CoSi2 (Fm-3m, cubic), isolated 0.44 nm thick (100) slab, 3-atomic-layer slab, Si termination on both surfaces, 300 K, current ∥ [001]
functional: PBEsol on rescaled r2SCAN geometries
remark: not checked against measurements
ballistic electrical conductance per unit width with a rigid -0.2 eV shift of the Fermi level: 7.62 G₀/nm
ballistic electrical conductance per unit width with a rigid -0.1 eV shift of the Fermi level: 7.64 G₀/nm
ballistic electrical conductance per unit width with a rigid +0.1 eV shift of the Fermi level: 8.11 G₀/nm
ballistic electrical conductance per unit width with a rigid +0.2 eV shift of the Fermi level: 7.98 G₀/nm

NiSi (Pnma, orthorhombic), isolated 0.67 nm thick (010) slab, 4-atomic-layer slab, ordered O adsorption on the top side at a coverage of 3.5 × 10¹⁴ atoms/cm², conduction along [001] at 300 K
functional: PBEsol on rescaled r2SCAN geometries
remark: not checked against measurements
ballistic electrical conductance per unit width with a rigid -0.2 eV shift of the Fermi level: 2.89 G₀/nm
ballistic electrical conductance per unit width with a rigid -0.1 eV shift of the Fermi level: 2.99 G₀/nm
ballistic electrical conductance per unit width with a rigid +0.1 eV shift of the Fermi level: 2.61 G₀/nm
ballistic electrical conductance per unit width with a rigid +0.2 eV shift of the Fermi level: 3.46 G₀/nm

RhAl (Pm-3m, cubic), isolated 1.05 nm thick (110) slab, [001] transport, 5 ML slab, 300 K
functional: RPBE on rescaled r2SCAN geometries
remark: not checked against measurements
ballistic electrical conductance per unit width with a rigid -0.2 eV shift of the Fermi level: 8.94 G₀/nm
ballistic electrical conductance per unit width with a rigid -0.1 eV shift of the Fermi level: 8.75 G₀/nm
ballistic electrical conductance per unit width with a rigid +0.1 eV shift of the Fermi level: 9.08 G₀/nm
ballistic electrical conductance per unit width with a rigid +0.2 eV shift of the Fermi level: 9.13 G₀/nm

CuAl2 (I4/mcm), free-standing 0.75 nm thick (101) film, 12 atomic layers, both faces Al-terminated and cut 0.34 Å above the next Cu layer, 300 K, current along [1-1-1]
functional: r2SCAN meta-GGA
remark: not checked against measurements
width-normalised Sharvin conductance GSh/W: 6.23 G₀/nm
specific ballistic conductance Gb/A: 0.644 ×10¹⁵ S/m²
ballistic G/A as a fraction of the bulk value: 0.675
conductivity normalised by its bulk value at the same constant τ: 0.493

MoP (P-6m2), free-standing 0.8 nm thick (0001) film, 5 atomic layers, both faces Mo-terminated, with 5.5 N atoms/nm² adsorbed in an ordered layer on the top face, 300 K, current along [1-100]
functional: RPBE on rescaled r2SCAN geometries
remark: not checked against measurements
width-normalised Sharvin conductance GSh/W: 4.66 G₀/nm
specific ballistic conductance Gb/A: 0.451 ×10¹⁵ S/m²
ballistic G/A as a fraction of the bulk value: 0.756
conductivity normalised by its bulk value at the same constant τ: 0.292

MoSi2 (I4/mmm, tetragonal), isolated 0.45 nm thick (110) slab, [1-10] transport, 2 ML slab, 300 K
functional: PBEsol on rescaled r2SCAN geometries
remark: not checked against measurements
width-normalised Sharvin conductance GSh/W: 4.23 G₀/nm
specific ballistic conductance Gb/A: 0.725 ×10¹⁵ S/m²
ballistic G/A as a fraction of the bulk value: 5.96
conductivity normalised by its bulk value at the same constant τ: 4.48

ZrN (Fm-3m, cubic), isolated 0.66 nm thick (111) slab, 5-atomic-layer slab, Zr termination on both surfaces, 300 K, current ∥ [10-1]
functional: PBEsol on rescaled r2SCAN geometries
remark: not checked against measurements
width-normalised Sharvin conductance GSh/W: 5.74 G₀/nm
specific ballistic conductance Gb/A: 0.677 ×10¹⁵ S/m²
ballistic G/A as a fraction of the bulk value: 0.592
conductivity normalised by its bulk value at the same constant τ: 0.188
majority-spin fraction of the ballistic conductance: 33 %

Rh (Fm-3m, cubic), isolated 0.76 nm thick (100) slab, 4-atomic-layer slab, ordered N adsorption on the top side at a coverage of 6.9 × 10¹⁴ atoms/cm², conduction along [001] at 300 K
functional: RPBE on rescaled r2SCAN geometries
remark: not checked against measurements
width-normalised Sharvin conductance GSh/W: 13.4 G₀/nm
specific ballistic conductance Gb/A: 1.35 ×10¹⁵ S/m²
ballistic G/A as a fraction of the bulk value: 0.578
conductivity normalised by its bulk value at the same constant τ: 0.337